Calculated properties

The complex formed by a nitrogen vacancy and an aluminum dopant on a silicon site in β-N4Si3 (#176) (at the N site with 3 Si neighbors (average distance 1.74 Å), spin moment 1 μB in the -1 charge state and 0 μB in the -2 charge state) was studied in DD-r2SCAN + one-dimensional multiphonon theory with HSE06 coupling (remark: the pair isn't bound at some charges; other routes probably dominate; such values missed their lab check badly, and real capture can be far faster), where its direct MPE electron capture cross section at 300 K (initial charge -1) equals 7.6e-24 cm². The complex formed by interstitial hydrogen and a fluorine dopant on an oxygen site in corundum (Al2O3) (spin magnetic moments of 0 and 1 μB in charge states +2 and +1, respectively, metastable in charge state +2) was studied in r2SCAN + one-dimensional multiphonon theory with HSE06 coupling (remark: one charge is never the lowest (negative U); the pair isn't bound at some charges; one vibration describes it poorly; such values missed their lab check badly, and real capture can be far faster), where its σp(T = 300 K) for direct multiphonon capture of a hole at a defect of charge +1 equals 1.1e-20 cm². Within DD-r2SCAN + one-dimensional multiphonon theory with HSE06 coupling, interstitial carbon in monoclinic O2Zr (#14) (spin magnetic moments of 1 and 0 μB in charge states +3 and +2, respectively, metastable in charge state +2) (remark: one charge is never the lowest (negative U); the host also self-traps holes; the repulsion is overstated; such values missed their lab check badly, and real capture can be far faster) is found to have a σp(T = 300 K) for direct multiphonon capture of a hole at a defect of charge +2 of 5e-21 cm². Within HISS + one-dimensional multiphonon theory with HSE06 coupling, the complex formed by a magnesium dopant on a silicon site and a boron dopant on a carbon site in 4H-CSi (on the quasi-cubic site of C and the quasi-cubic site of Si, net spin 1 μB at charge +2 and 2 μB at charge +1) (remark: it has rearranged away from the named sites; one charge is never the lowest (negative U); the same atoms are lower as another defect; from an extrapolated curve; other routes probably dominate; such values missed their lab check badly, and real capture can be far faster) is found to have a direct MPE electron capture cross section at 300 K (initial charge +2) of 4.7e-22 cm² and a σp(T = 300 K) for direct multiphonon capture of a hole at a defect of charge +1 of 2.7e-24 cm². Within DD-r2SCAN + one-dimensional multiphonon theory with HSE06 coupling, the complex formed by an oxygen vacancy and a lutetium dopant on a hafnium site in monoclinic HfO2 (at the O site with 3 Hf neighbors (average distance 2.08 Å), spin moment 0 μB in the -1 charge state and 1 μB in the -2 charge state) (remark: the pair isn't bound at some charges; from an extrapolated curve; such values missed their lab check badly, and real capture can be far faster) is found to have a direct MPE electron capture cross section at 300 K (initial charge -1) of 6.8e-17 cm². The complex formed by substitutional tellurium and substitutional aluminum in diamond cubic Si (#227) (total magnetization (μB): 0 for q = +1, 1 for q = 0) was studied in HISS + one-dimensional multiphonon theory with HSE06 coupling (remark: depends on the cell's size; from an extrapolated curve; other routes probably dominate; near or past the s-wave limit, so it only shows fast capture; such values missed their lab check badly, and real capture can be far faster), where its direct MPE electron capture cross section at 300 K (initial charge +1) equals 2.6e-13 cm². The complex formed by a nitrogen self-interstitial and an arsenic dopant on a nitrogen site in wurtzite GaN (#186) (total magnetization (μB): 0 for q = +3, 1 for q = +2) was studied in DD-r2SCAN + one-dimensional multiphonon theory with HSE06 coupling (remark: it has rearranged away from the named sites; one charge is never the lowest (negative U); one vibration describes it poorly; from an extrapolated curve; near or past the s-wave limit, so it only shows fast capture; such values missed their lab check badly, and real capture can be far faster), where its direct MPE electron capture cross section at 300 K (initial charge +3) equals 8.6e-13 cm². Mn on Ti's site in tetragonal SrTiO3 (I4/mcm) (net spin 4 μB at charge -1 and 5 μB at charge -2) was studied in HISS + one-dimensional multiphonon theory with HSE06 coupling (remark: the carrier changes its orbital on the way; depends on the cell's size; may include a distortion of the host itself; such values missed their lab check badly, and real capture can be far faster), where its direct MPE electron capture cross section at 300 K (initial charge -1) equals 1.2e-16 cm². Within DD-r2SCAN + one-dimensional multiphonon theory with HSE06 coupling, Se on As's site next to interstitial H in zinc-blende GaAs (F-43m) (net spin 0 μB at charge +2 and 1 μB at charge +1, in a metastable form at charge +1) (remark: one charge is never the lowest (negative U); the pair isn't bound at some charges; from an extrapolated curve; such values missed their lab check badly, and real capture can be far faster) is found to have a direct MPE electron capture cross section at 300 K (initial charge +2) of 1.7e-13 cm². The complex formed by interstitial hydrogen and an aluminum dopant on a zirconium site in HfO4Zr (#7) (spin magnetic moments of 1 and 0 μB in charge states -1 and -2, respectively, metastable in charge state -2) was studied in HISS + one-dimensional multiphonon theory with HSE06 coupling (remark: one charge is never the lowest (negative U); such values missed their lab check badly, and real capture can be far faster), where its direct MPE electron capture cross section at 300 K (initial charge -1) equals 1e-19 cm².